formula  space group  theory  energy of formation [eV/atom]
tetragonal InRu3Ti2  P4/mmm  HSE  -0.76